Computed values

- Na2HoMoO4(PO4) (Ibca), O vacancy (V_{O}): the study of a defect in DD-RSH-CAM (with r2SCAN's lattice and size correction) (remark: 4f levels left out) donor ionization energy of the anion vacancy relative to the conduction band edge from DD-RSH-CAM 2.74 eV
- Mg2Cd2Te3Se (C2): r2SCAN+rVV10 shear modulus G 14 GPa, E 38 GPa
- KBi2CuS4 (potassium bismuth copper sulfide) (Cmc21), (100) slab: r2SCAN+rVV10 surface energy per unit area 0.52 J/m^2
- Ca4Au3Ga (Pmm2), (001) surface: the study of adsorption in HSE06 (starting from r2SCAN's structures) adsorption energy E_ads of CO calculated with the HSE06 hybrid functional -0.67 eV
- YAgW2O8 (yttrium silver tungsten oxide) (C2/m): r2SCAN+rVV10 incompressibility 121 GPa
- Na2Ni(C3H2O3N3)4·6H2O (P-1): HSE06 computed bandgap 4.82 eV
- HoPd2In7 intermetallic (I4/mmm): r2SCAN (remark: 4f moments left out) net magnetization 0.00 μB/atom
- LaMgNi8B2 (lanthanum magnesium nickel boride) (P6/mmm): r2SCAN shear modulus G 73 GPa, E 191 GPa